DFT results

crystal	symmetry	case	functional	result
tetragonal Cr5Mn4FeH10	P4/m	double counting: fixed, bands: r2scan, kelvin: 600	r²SCAN+DMFT at 600 K with a fixed double counting	minimum of the magnetic-ion character at the VBM and at the CBM (DMFT, 0 if gapless or if the gap is set by a wide band) 0.00 %
monoclinic LaYIrO5	C2/m	-	r2SCAN	largest atom-resolved magnetic moment 0.40 Bohr magnetons; magnetic polarization J 0.00 T; energetic preference for ferromagnetism over the lowest-lying alternative ordering -29 meV per magnetic atom
tetragonal MnFe2Co	I4/mmm	-	r2SCAN	incompressibility 151 GPa
hexagonal GaAlTeS	P63mc	-	DD-r²SCANH with spin-orbit coupling	calculated E_g 1.25 eV
triclinic Bi2PdHfO6	P1	-	r²SCAN+rVV10	volume per atom 14.5 Å³ per atom
orthorhombic FeGeS2	Pnma	-	r²SCAN+rVV10	ρ_calc 3.97 g/cm3; decomposition energy ΔE_d (compound minus competing phases) 150 meV per atom; cohesive energy of the solid 4.07 eV atom⁻¹
orthorhombic CoAl(B3O7)(OH)	Pna21	-	r2SCAN	volume per atom 13.2 Å³ per atom
tetragonal RaMn2N2	I-4m2	-	r2SCAN	ρ_calc 7.44 g/cm3; decomposition energy ΔE_d (compound minus competing phases) 179 meV per atom; cohesive energy of the solid 3.93 eV atom⁻¹; density of states at the Fermi level 0.15 per eV per atom